DFT results

gaseous AsI3, name: arsenic triiodide by ωB97X-D3(BJ) -> charge on the As atom from Hirshfeld population analysis (HPA) 0.19 e, Hirshfeld charge on each I atom -0.07 e
gaseous As(NCO)3⁻, doublet, anion of: tris(isocyanato)arsine by ωB97X-D3(BJ) -> charge on the As atom from Hirshfeld population analysis (HPA) 0.35 e, least positive Hirshfeld charge on one isocyanato ligand -0.56 e, most positive Hirshfeld charge on one isocyanato ligand -0.29 e, Hirshfeld spin on As 0.75, lowest Hirshfeld spin population on one isocyanato ligand 0.06, highest Hirshfeld spin population on one isocyanato ligand 0.11